Computed values

| compound | symmetry | system | functional | remark | mean electron effective mass [m_e] |
|---|---|---|---|---|---|
| La₂ScAlO₆ | P4/mmm, #123 | superlattice with a 1 + 1 repeat | DFT-PBE | - | 0.66 |
| FeSeS | Pmn2₁, #31 | - | DFT-PBE | - | 1.46 |
| ordered WSe₀.₂₅Te₁.₇₅ | Pm, #6 | - | rev-vdW-DF2 | doubtful | 0.46 |
| Ti2Pt2GeSi | P-4m2 | - | DFT (LDA) | doubtful | 0.52 |
| AsSI (arsenic sulfoiodide) | Pnma, #62 | - | DFT (LDA) | - | 0.23 |
| InI (indium(I) iodide) | Cmcm, #63 | - | DFT (r2SCAN) | - | 0.25 |
| Mg₄S₂TeSe | R3m, #160 | superlattice with a 1 + 1 repeat | PBEsol+D3 | - | 0.22 |
| ordered AlSb₀.₅As₀.₅ | Pca2₁, #29 | superlattice with a 2 + 2 repeat | PBE+D3(BJ) | doubtful | 0.23 |